First-principles data

When Rb3VTe4 in I-43m (on the lattice of K3VTe4) is calculated with DFT-PBEsol, the second-order elastic constant C11 is 37.20 GPa, the second-order elastic constant C12 is 11.68 GPa and the second-order elastic constant C44 is -3.21 GPa. When Hf3SiO8 in I-42m, #121 is calculated with DFT-r2SCAN (remark: doubtful: the cell is unstable against strain in DFT), the second-order elastic constant C11 is 363.8 GPa, the second-order elastic constant C12 is 266.6 GPa, the second-order elastic constant C13 is 137.1 GPa, the second-order elastic constant C33 is 368.4 GPa and the second-order elastic constant C44 is -7.86 GPa.